First-principles data

Task: estimate the PBEsol on r2SCAN geometries result for a Be_{Ta} center in ditantalum nitride (P3̄1m) (rich limits set by the pure elements or spontaneous vacancies, ignoring other compounds) (remark: not checked against measurements).
Answer: solution energy of Be under Ta-rich conditions, relative to bulk Be 2.30 eV and solution energy of Be under N-rich conditions, relative to bulk Be 0.72 eV